{"formula": "Na6Ba3Zr26N39", "sg": "R3", "xc": "r2SCAN meta-GGA", "density ρ [g/cc]": 5.32, "energy above the lowest-energy combination of other phases [meV per atom]": 41, "cohesive energy Ec [eV/atom]": 6.31, "density of states at the Fermi level [per eV per atom]": 0.21}